{"compound": "Ag2Ga2TeSe3", "space_group": "C2", "method": "r2SCAN + spin-orbit coupling", "SOC-induced valence-band spin splitting [meV]": 31, "linear-in-k valence-band spin-splitting parameter [eV Å]": 0.54, "CB spin splitting [meV]": 0.00, "SOC-induced spin-splitting parameter α (conduction band) [eV Å]": 0.32}